Simulation summary

GeLa$_{2}$N$_{4}$Zn (P2$_{1}$/m) by HSE06 → calculated band gap 1.45 eV
AuPt (R$\bar{3}$m) by PBEsol → intrinsic (phonon-limited) resistivity along the easy transport direction at 300 K 3.18 μΩ cm, maximum-to-minimum directional resistivity ratio 1.37, phonon contribution to the electrical resistivity at 77 K (Ziman formula) 0.76 μΩ cm, temperature coefficient of the phonon-limited resistivity at 300 K 0.347 % per K, τ$_{Drude}$(300 K) 26.5 fs, PBEsol plasma energy 6.89 eV
CaLa$_{2}$S$_{4}$ (I$\bar{4}$2d) by r2SCAN+rVV10 → volume per atom 23.2 Å^3/atom
ScNi2Si2 (I4/mmm) by r2SCAN → ρ(300 K) 16.0 μΩ cm